First-principles data

| formula | symmetry | theory | mean atomic volume [Å^3/atom] |
|---|---|---|---|
| Ga2RuO5 | P2/m | DFT-r2SCAN | 10.8 |
| Mn4B6O12Te | I-43m | r2SCAN+U | 10.8 |